Formula; Symmetry; Theory; Result
rhombohedral FeIr2Cu; R-3m; r2SCAN meta-GGA; bulk elastic modulus 249 GPa
rhombohedral RbCo2RhCl8; R-3; r2SCAN+U+rVV10; "m* of holes parallel to the (001) plane 4.8 m0; effective hole mass along the crystallographic c axis 5.6 m0"